DFT results

- BaSbO(BO3) [Pnma], La on Ba's site: HSE06 trap level E<sub>t</sub> − E<sub>v</sub> (1+/1-) 3.71 eV, trap depth E<sub>c</sub> − E<sub>t</sub> (1+/1-) 1.13 eV
- Sr4SeS3 [C2/m], Sr vacancy, site 4i at 0.37 0 0.13: r²SCAN+rVV10 with HSE06 band edges full width at half maximum of the emission band at 300 K for electron capture at charge -1 0.38 eV
- CdPSbSn [No. 9], V<sub>Sb</sub>: r²SCAN+rVV10 with HSE06 band edges (remark: further charges may be stable) number of unpaired electrons per defect of charge 0 1, number of unpaired electrons per defect of charge -1 0.00
- Y(CN2)F [P21/m], Zr on Y's site: HSE06 trap level E<sub>t</sub> − E<sub>v</sub> (1+/0) 3.24 eV, donor ionization energy (1+/0) 1.31 eV
- half-Heusler NiSbY, Te<sub>Sb</sub>: HSE06 trap level E<sub>t</sub> − E<sub>v</sub> (1+/0) 0.41 eV, donor ionization energy (1+/0) 0.03 eV
- AgCd<sub>2</sub>InS<sub>4</sub> [No. 121], V<sub>In</sub>, under the most favorable growth conditions for the defect: r²SCAN+rVV10 with HSE06 band edges (remark: further charges may be stable) E<sub>f</sub>(q = +3, E<sub>F</sub> = E<sub>VBM</sub>) 1.80 eV, E<sub>f</sub>(q = +2, E<sub>F</sub> = E<sub>VBM</sub>) 1.86 eV, E<sub>f</sub>(q = +1, E<sub>F</sub> = E<sub>VBM</sub>) 2.17 eV, E<sub>f</sub>(q = 0, E<sub>F</sub> = E<sub>VBM</sub>) 2.76 eV, E<sub>f</sub>(q = -1, E<sub>F</sub> = E<sub>VBM</sub>) 3.70 eV, E<sub>f</sub>(q = -2, E<sub>F</sub> = E<sub>VBM</sub>) 5.17 eV
- C<sub>12</sub>H<sub>12</sub>BIN<sub>8</sub>Pb [No. 2], (010) facet, terminated by I over N: r²SCAN+rVV10 scalar surface stress ½ Tr f (positive if tensile) -0.2 N/m
- CdN<sub>3</sub>O<sub>6</sub>Tl [No. 146], Tb<sub>Cd</sub>: r²SCAN with HSE06 band edges (remark: further charges may be stable; 4f levels left out) trap level E<sub>t</sub> − E<sub>v</sub> (1+/0) 2.46 eV, donor ionization energy (1+/0) 1.40 eV